Compound	Space group	System	Functional	Remark	Result
rhombohedral InAlN₂	R3m	point defect Si_In, 1 in 7	MACE-MPA-0 (machine-learned potential)	-	energy of substitution -3.66 eV
tetragonal YRh₂Si₂	I4/mmm	-	LDA	-	computed energy band gap 0.00 eV
cubic Cu₃Ni	Pm3̄m	-	WC	doubtful	avg. Fermi velocity v_F 4.877 10⁵ m/s
tetragonal GaAlN₂(110) surface	P4/mmm	18.6 Å film	BLYP	-	computed direct band gap 1.441 eV